Compound & Symmetry & System & Theory & Remark & Result \\
\hline
the reaction Ti(CH3CH(CH3)O)3(NH3)* → Ti(CH3CH(CH3)O)3* + NH3* on N/Ti-terminated TiN(100) & - & - & harmonic transition-state theory on RPBE//rev-vdW-DF2 & the saddle is mainly another motion than the bond's breaking & log10 k$_{fwd}$ (s⁻¹) at 200 °C 11.0; log10 k$_{fwd}$ (s⁻¹) at 300 °C 11.3; log10 k$_{fwd}$ (s⁻¹) at 400 °C 11.6; log10 of the reverse rate constant in s⁻¹ at 300 °C, per site at unit coverages 4.3 \\
low-density amorphous structure of InGaZnO$_{4}$ at 5.24 grams per cubic centimetre & - & O atom (bonded to 1 In and 2 Ga; 2.90 Å from the defect) at an O vacancy holding one H (charge +1; as H on metal; the missing O was bonded to 2 In and 1 Ga; nearest metals Ga at 1.8 Å, In at 2.3 Å, In at 2.4 Å, Ga at 3.3 Å and In at 3.4 Å) & LAK on r2SCAN geometries & such values missed their lab check; a learned potential made the glass & ¹⁷O NMR quadrupolar coupling parameter C_Q 4.04 MHz \\
Si$_{2}$N$_{2}$O (amorphous) & - & one Kr atom, within a ring of 6 Si, 5 N and 1 O at a single cell's bottleneck, centred 1.72 Å from the nearest atom of the undeformed glass, tightest contact 2.35 Å between Kr and Si & r2SCAN on r2SCAN+rVV10 geometries & not checked against measurements; a learned potential made the glass; bonds of the glass change & permeation energy barrier ΔE$_{perm}$ (top of the easiest pathway through the glass, with the free gas as zero) 6.80 eV; diffusion activation energy E$_{D}$ (maximum along the most favourable pathway through the glass, measured from the most stable site) 6.04 eV \\
isolated system of one neutral hydrogen atom and one neutral strontium atom & - & lowest state found, referenced to the free atoms & scalar-relativistic CCSD(T) & not checked against measurements & E$_{int}$ at R = 0.6 Å 65.91 eV; E$_{int}$ at R = 0.7 Å 41.28 eV; E$_{int}$ at R = 0.9 Å 18.05 eV; E$_{int}$ at R = 1 Å 12.17 eV; E$_{int}$ at R = 1.1 Å 8.183 eV; E$_{int}$ at R = 1.2 Å 5.352 eV \\
cubic scandium sesquioxide & #206 & H in an interstitial position (H$_\text{i}$), defect charge of -1 & r2SCAN & - & Sc Bader charge averaged over 3 atoms located 4.1 Å from the center of the defect 2.07 e; O Bader charge averaged over 2 atoms located 4.3 Å from the center of the defect -1.38 e \\
β-Si$_{3}$N$_{4}$ (0001) surface without adsorbates & - & C atom (bonded to H and 2 C, and to N of the surface) of intact adsorbed RuCp2, areal coverage of 0.67 per square nanometer & PBEsol ΔSCF on r2SCAN+rVV10 geometries & not checked against measurements; the surface is metastable, as it has a lower form; partly dissociated, with a bond stretched by over 18% & core-level C 1s binding-energy shift (relative to C bonded to H, 2 C and Ru in gaseous RuCp2) 1.34 eV \\
O at the Σ19 (331)[1-10] symmetric tilt grain boundary in fcc Cu & - & interstitial, 0.9 solute atoms per nm² & r2SCAN + Landauer transport & this method missed its lab check on pure metals' clean boundaries; may not be converged & solute-induced increase in specific grain boundary resistance 0.108 fΩ m²; RA product 0.362 fΩ m²; mean electron reflection probability 29.5 %; ballistic Landauer conductance per unit area 0.8148 ×10¹⁵ S/m² \\
reaction Rh(Me-amd)* → Rh(CH3NC(CH2)NCH3)* + H* on Si-terminated MnP-type RhSi(011) (axes b < a < c) & - & Me-amd: N,N'-dimethylacetamidinate & harmonic transition-state theory on r2SCAN+rVV10//rev-vdW-DF2 & the same calculation in rev-vdW-DF2 missed its lab check on barriers & log10 k$_{fwd}$ (s⁻¹) at 200 °C -1.8; log10 k$_{fwd}$ (s⁻¹) at 300 °C 0.5; log10 k$_{fwd}$ (s⁻¹) at 400 °C 2.2; log10 of the reverse rate constant in s⁻¹ at 300 °C, per site at unit coverages 1.9 \\
CH$_{2}$CC* → CHCC* + H* reaction on IrSi(011) & - & - & non-spin-polarized r2SCAN+rVV10//rev-vdW-DF2 & the same calculation in rev-vdW-DF2 missed its lab check; these minima needn't be the lowest & forward activation energy from the local minimum immediately preceding the transition state 1.192 eV; transition-state energy relative to the local minimum just after it on the reaction path 1.201 eV \\
N_O defect in amorphous In$_{2}$O$_{3}$ & - & at an O site with original In–O bond lengths of 2.09, 2.14, 2.21 and 2.27 Å & HISS & a learned potential made the glass; not checked against measurements, and a related check on crystals missed; one site in one model & incorporation energy of ½N$_{2}$ into the O vacancy (initial charge 0, final charge -1, Fermi energy at the CBM, negative if exothermic) 0.54 eV; incorporation energy of ½N$_{2}$ into the O vacancy (initial charge +2, final charge -1, Fermi energy at the CBM, negative if exothermic) 0.52 eV \\
HNEtMe adsorbed on α-quartz SiO2(0001) with 9.7 geminal silanols per nm² & - & molecular adsorption, coverage 0.70 nm⁻² & RPBE-D3//r2SCAN+rVV10 & the same calculation in r2SCAN+rVV10 missed its lab check; at best metastable, as a reacted form is lower in r2SCAN+rVV10 & energy of adsorption, negative when adsorption is favorable -0.71 eV \\
clean (010)-oriented NiSi surface (Pnma convention, b shorter than a and c) & - & surface Ni atom (bonded to 4 Si, and to N of the adsorbate; 0.3 Å above the adsorbate-free surface's top heavy atom) beside intact adsorbed N2, areal coverage of 0.89 per square nanometer & PBEsol ΔSCF on r2SCAN+rVV10 geometries & its lab check passed, but had no case like this; the thin slab distorts; the surface is metastable, as it has a lower form; its calibration, in a metal, may not carry over & binding energy of the Ni 2p3/2 photoemission line (zero at the Fermi level, calibrated using one measured line) 853.20 eV \\
hydrogenated amorphous silicon carbonitride (SiCN:H) with 39% H (modelled as Si36N22C28H54) & - & reaction Si-H + H2 → Si-H + H2 of one molecule with one Si-H bond, at the bond with the lowest transition state found & rev-vdW-DF2 on r2SCAN+rVV10 geometries & barely checked against measurements; the glass is a bond-switching model; probably about 0.2 eV too low, to judge by coupled cluster on molecules & reaction barrier measured from the molecule's most stable state beside the bond 1.48 eV \\
amorphous Ga-Zn oxide (Ga:Zn = 2:1) & - & Zn atom (bonded to 4 O; 3.80 Å from the defect) at an O vacancy (charge 0; the missing O was bonded to 3 Ga; nearest metals Ga at 1.4 Å, Ga at 1.6 Å, Ga at 2.3 Å, Zn at 3.2 Å and Ga at 3.3 Å) & LAK on r2SCAN geometries & such values missed their lab check; a learned potential made the glass & C_Q (e²qQ/h) of ⁶⁷Zn 31.8 MHz \\
4-layer stack of InSe in AbbA BccB AbbA BccB stacking & - & bottom-up stacking notation, uppercase anions & r2SCAN+rVV10 & - & lattice parameter fixed to that of the isolated monolayer 4.005 Å \\
wurtzite polymorph of Al$_{0.75}$Sc$_{0.25}$N with 4.17 vacancies per 100 cation sites charge-balanced by 4.17 vacancies per 100 N sites & - & 0 GPa, Al$_{34}$Sc$_{12}$N$_{46}$ quasirandom supercell, single configuration, one polar domain & PBEsol & - & e$_{33}$ 2.93 C/m2; e$_{31}$ -0.58 C/m2; e$_{15}$ -0.18 C/m2; piezoelectric stress constant e$_{31}$,f of a clamped thin film -2.65 C/m2 \\
amorphous In-Zn-O with In:Zn = 5:1 & - & O atom (bonded to 3 In and 1 Zn; 3.53 Å from the defect) at interstitial H (charge -1; as a hydroxyl; nearest metals In at 2.5 Å, In at 2.6 Å, In at 2.6 Å, In at 2.7 Å and In at 3.0 Å) & r2SCAN & not checked against measurements; a learned potential made the glass; it may ionize in a larger cell; metals trap two of the electrons, and in HSE06 such forms are almost never as stable as charge +1; includes a lasting rearrangement of the glass; without the cell's charged background, about 0.2 eV higher per unit of positive charge; with the core hole its sign may differ & O 1s XPS binding energy shift (initial-state approximation) referenced to the mean of all O sites in the defect-free film 0.07 eV; initial-state O 1s core-level shift (CLS) from the same atom's binding energy in the pristine structure -0.53 eV \\
C in place of O in the a-SiO$_{2}$ stack between TaN(001) electrodes, with an added 4.0 O/nm² & - & interface 1, 2.3 Å from the electrode's outermost plane, site bonded to 1 Si and 1 Ta, 8.0×10¹³ /cm² & HSE06 & one site in one model; not checked against measurements & defect formation energy at the Fermi energy of the electrode relative to graphite and O$_{2}$ molecules 6.20 eV \\
CaPd$_{2}$P$_{2}$ & #139 & after r2SCAN structural relaxation & r2SCAN + Boltzmann transport with a constant mean free path & not checked against measurements & orbital MR (B ⊥ I, Bλ = 100 T nm, three-axis average) 0.27 %; orbital MR (B ⊥ I, Bλ = 1000 T nm, three-axis average) 13 %; longitudinal orbital magnetoresistance Δρ/ρ at Bℓ = 100 T nm, averaged over three axes 0.21 %; longitudinal orbital magnetoresistance Δρ/ρ at Bℓ = 1000 T nm, averaged over three axes 12 % \\
interstitial molecular O$_{2}$ in amorphous gallium zinc oxide (Ga:Zn = 1:1) & - & charge -2, as a peroxide ion, with O bonded to Zn at 2.00 Å, Ga at 2.14 Å, Zn at 2.36 Å, and O bonded to Ga at 1.95 Å, Zn at 2.02 Å, Zn at 2.16 Å & r2SCAN & a learned potential made the glass & bond distance R_O–O 1.452 Å; highest local vibrational mode frequency of the defect (harmonic, frozen host) 923 cm-1; mean Bader atomic charge Q$_{B}$ of the specified O atoms -0.71 e \\
bare Ru(0001) surface & - & etch step XeF2(g) → F (on 3 Ru) + XeF (on 2 Ru) (XeF2 breaking its Xe-F bond), A = 1.01 nm² per surface cell & r2SCAN+rVV10 & - & difference in zero-point vibrational energy between the product and the separated reactants -0.01 eV \\
(2×1)-reconstructed Si(100) surface with each dimer atom capped by a single H & - & band of the twist of CH2 bonded to two C (one mode per cell) at the reacting site after the step Si-H* + Si(nPr)(OMe)3 → Si-Si(nPr)(OMe)2* + MeOH, A$_{cell}$ = 1.2 nm² & r2SCAN+rVV10 & the product may have lower forms & band composition (share of the assigned motion) 70 % \\
unsupported (001) nanosheet of 4 cation layers taken from the Pbcn polymorph of SnO$_{2}$ (isostructural with α-PbO$_{2}$) & - & Miller indices referred to a 4.7 × 5.7 × 5.2 Å cell, clean surface & LDA on r2SCAN+rVV10 geometries & not checked against measurements & relative energy of the corresponding bulk phase (bulk rutile, P42/mnm, taken as zero) 36.8 meV per cation \\
3C-carborundum & - & C–H defect pair (C$_\text{Si}$–H$_\text{i}$), lowest-energy structure taken separately for each charge & HSE06 & not checked against measurements & formation energy relative to the unstrained crystal at -1.5% hydrostatic volume strain, charge +1, Fermi energy at the valence band edge -82 meV; formation energy relative to the unstrained crystal at +1.5% hydrostatic volume strain, charge +1, Fermi energy at the valence band edge 77 meV; change in defect formation energy at -2% biaxial strain in the (001) plane, most favorable orientation, charge state +1, Fermi level at the VBM -76 meV; change in defect formation energy at +2% biaxial strain in the (001) plane, most favorable orientation, charge state +1, Fermi level at the VBM 272 meV; change in defect formation energy at -1% strain under uniaxial stress along [110] for charge state +1, most favorable orientation, Fermi level at the VBM -48 meV; change in defect formation energy at +1% strain under uniaxial stress along [110] for charge state +1, most favorable orientation, Fermi level at the VBM -6 meV \\